Formula; Symmetry; System; Theory; Remark; Result
an N dangling bond (backed by two Si) near the interface of SiO2 on Si3N4; -; 4.9 Å into the amorphous Si3N4 from interface 1, total charge +1, reaction: N-H → bare N + H on a nearby anion; r2SCAN meta-GGA; "one path at one site in one model; the products have a lower arrangement; not checked against measurements"; energy of the final state relative to the neutral passivated site alone and a hole at the valence edge of amorphous Si3N4 1.84 eV
trinickel silicide; No. 221; vacancy-assisted silver migration, substitutional on the Ni site, paired with V_Ni; RPBE on r2SCAN geometries; not checked against measurements; Eb(solute–vacancy), with Eb > 0 for attraction 0.34 eV
Be; P63/mmc; in tension along [2-1-10], other stresses relaxed; r2SCAN meta-GGA; -; "bond length d of the most stretched Be–Be pair at a tensile strain of 0% 2.263 Å; bond length d of the most stretched Be–Be pair at a tensile strain of 1% 2.286 Å; bond length d of the most stretched Be–Be pair at a tensile strain of 2.5% 2.320 Å; bond length d of the most stretched Be–Be pair at a tensile strain of 5% 2.376 Å; bond length d of the most stretched Be–Be pair at a tensile strain of 7.5% 2.433 Å; bond length d of the most stretched Be–Be pair at a tensile strain of 10% 2.489 Å"
alpha-quartz silica; -; Hf_Si–S_O complex, charge +1, spin 1/2, about C1 symmetry, nucleus: O with 2 Si at 1.62 Å, 3.25 Å from the atom with the most spin; PBEsol on HSE06 geometries; -; "isotropic part of the ¹⁷O hyperfine tensor -7.71 MHz; ¹⁷O anisotropic HFCC A_aniso (A∥ = A_iso + 2A_aniso) -2.93 MHz; nuclear quadrupole coupling constant of ¹⁷O -5.06 MHz; site spin magnetisation (Voronoi-cell integration) 0.022 electrons"
sandwich of non-crystalline Al2O3 between molybdenum (110) slabs enriched in oxygen by 6.2 atoms per nm²; -; "Al atom (bonded to 4 O at 1.79 to 2.08 Å; 1.9 Å from the defect's centre; 2.9 Å into the amorphous Al2O3 from the electrode's outer plane) at an O vacancy (3.7 Å into the amorphous Al2O3 from the electrode's outer plane) in a stack"; LAK ΔSCF on r2SCAN geometries; "atoms' shifts narrowly missed their lab check; one small model of the interface; the stack has a lower, rebuilt form; a final state screened by an electron from the metal, up to 1 eV under the poorly screened one; the shift's zero is unsure by a few tenths of an eV; the frozen core made Al's shifts 12% off in test molecules"; Al 2p core-level shift relative to the mean binding energy 3 to 5.5 Å from the metal in defect-free amorphous Al2O3 -0.28 eV
interstitial Sb in phosphosilicate glass, one P to every eight Si; -; q = +1, EF = Eg/2 above the VBM, average of the lowest-energy sites of all cells; r2SCAN meta-GGA; "not checked against measurements; the glass is a bond-switching model"; "E_sol vs. bulk Sb 2.65 eV; E_sol vs. isolated Sb atom 0.11 eV"
vanadium disilicide; No. 180; diffusion of interstitial carbon, along the fastest axis, parallel to the (001) plane, CH4 and H2 partial pressures of 1 bar each, dilute-solution approximation, compound formation neglected; RPBE + harmonic transition-state theory on rescaled r2SCAN geometries and vibrations; "not checked against measurements; reaching this path from the most stable site may cost more"; "base-10 logarithm of the permeability in atoms per meter per second at 100 °C -36.2; base-10 logarithm of the permeability in atoms per meter per second at 400 °C -7.9; base-10 logarithm of the permeability in atoms per meter per second at 800 °C 5.5"
BPSG oxide with atomic ratios B/Si = 3/14 and P/Si = 2/14 (simulation cell Si28B6P4O75); -; reaction P-O + CH3OH → P-OCH3 + H-O of one molecule with one P-O bond, one 1.57 Å bond screened for low product energy, nearest neighbours 4 O for the attacked P and 1 P plus 1 Si for the leaving O, whose bond angle is 151°; r2SCAN+rVV10; the glass is a bond-switching model; "computed Eg(Γ) before the molecule arrives 5.78 eV; computed HOMO–LUMO gap of the reactant-complex cell at Γ 4.43 eV; computed supercell band gap at Γ in the product state 5.84 eV"
gaseous W(CO)5; -; name: pentacarbonyltungsten; binary-encounter-Bethe (BEB) theory on G0W0 levels//ωB97X-D3(BJ); not checked against measurements; "electron-impact ionization rate constant (Maxwellian EEDF, Te = 2 eV) 1e-15 m³/s; electron-impact ionization rate constant (Maxwellian EEDF, Te = 3 eV) 5.8e-15 m³/s; electron-impact ionization rate constant (Maxwellian EEDF, Te = 5 eV) 3e-14 m³/s; electron-impact ionization rate constant (Maxwellian EEDF, Te = 10 eV) 1.4e-13 m³/s"
Ru_5 cluster on the clean m-WO3(001) surface; -; lowest-energy structure found, unreacted with the surface; r2SCAN+rVV10; this method missed its lab check; "Eb/n relative to isolated adatoms (positive = attractive) 0.92 eV; E_(N−1) + E1 − EN (adsorbed clusters and isolated adatom) 1.52 eV; ΔE per atom relative to bulk metal 2.15 eV; average energy per atom needed to remove all atoms of the cluster from the surface to vacuum as free atoms 4.52 eV; dissociation energy into adsorbed 3-atom and 2-atom clusters 2.64 eV"
initially bare NbN(100), after replacing 2.6 N per nm² by O; -; reaction N(surface) + 1/2 O2(g) → O(surface) + 1/2 N2(g), 0.78 nm² cell; rev-vdW-DF2//r2SCAN+rVV10; "not checked against measurements; a rebuilt layer, which a real surface needn't reach"; integral reaction energy at this coverage, averaged from zero coverage -1.70 eV
a single Zn adatom at a close-packed step of Au(100); -; -; transition-state theory on r2SCAN+rVV10; "this method missed its lab check on barriers; a lower route may have been missed"; "downhill hop rate across the step edge, per path, 25 °C 0.14 s⁻¹; downhill hop rate across the step edge, per path, 100 °C 76 s⁻¹; downhill hop rate across the step edge, per path, 250 °C 100000 s⁻¹; downhill hop rate across the step edge, per path, 400 °C 5.6e+06 s⁻¹"